{"compound": "Y2CoPtGa4Al8", "space_group": "I4/mmm", "method": "SevenNet-l3i5 (machine-learned potential)", "lowest optical phonon at the zone centre (negative if imaginary) [cm⁻¹]": 56.05}
{"compound": "dolomite CaMgC2O6", "space_group": "No. 148", "system": "under uniaxial strain of -0.8% in the [11-20] direction", "observed": "unstrained CaMgC2O6 (dolomite, R-3): refractive index 1.6 (powder, at 589 nm, average over orientations)", "method": "DFT-r2SCAN", "lowest optical phonon at the zone centre (negative if imaginary) [cm⁻¹]": 148.5, "mean electronic relative permittivity": 2.657, "long-wavelength refractive index (mean over directions)": 1.630}
{"compound": "hexagonal rubidium potassium lithium phosphide (RbKLiP)", "space_group": "No. 186", "method": "DFT-PBEsol", "lowest optical phonon at the zone centre (negative if imaginary) [cm⁻¹]": 30.10}
{"compound": "rhombohedral lithium magnesium platinum silicide (LiMgPt3Si)", "space_group": "No. 160", "method": "PET-OMAD-S (machine-learned potential)", "lowest optical phonon at the zone centre (negative if imaginary) [cm⁻¹]": 40.05}
{"compound": "ScMgAg2Au3", "space_group": "C2", "method": "DFT-PBEsol", "lowest optical phonon at the zone centre (negative if imaginary) [cm⁻¹]": 48.99}
{"compound": "orthorhombic ordered Cd0.4Mg0.6S0.6Se0.4", "space_group": "No. 44", "method": "PET-OMAD-S (machine-learned potential)", "lowest optical phonon at the zone centre (negative if imaginary) [cm⁻¹]": 35.73}
{"compound": "orthorhombic In3B2As5", "space_group": "No. 44", "method": "PET-OMAD-S (machine-learned potential)", "lowest optical phonon at the zone centre (negative if imaginary) [cm⁻¹]": 42.19}
{"compound": "rhombohedral iron iridium boride (Fe2IrB3)", "space_group": "No. 155", "method": "DFT-PBEsol", "lowest optical phonon at the zone centre (negative if imaginary) [cm⁻¹]": 232.0}
{"compound": "trigonal intermetallic Ru4CuNi", "space_group": "No. 156", "method": "PET-OMat-S (machine-learned potential)", "lowest optical phonon at the zone centre (negative if imaginary) [cm⁻¹]": 68.33}
{"compound": "TiMo2Si3C6", "space_group": "P3m1", "method": "PET-OMat-S (machine-learned potential)", "lowest optical phonon at the zone centre (negative if imaginary) [cm⁻¹]": 36.98}
{"compound": "orthorhombic ordered Ta0.5Nb0.5As", "space_group": "No. 44", "system": "-2.4% isotropic strain within the (001) plane", "method": "DFT-r2SCAN", "lowest optical phonon at the zone centre (negative if imaginary) [cm⁻¹]": 135.1}
{"compound": "Ti3NiTe6", "space_group": "R-3", "method": "DFT-PBEsol", "lowest optical phonon at the zone centre (negative if imaginary) [cm⁻¹]": 92.49}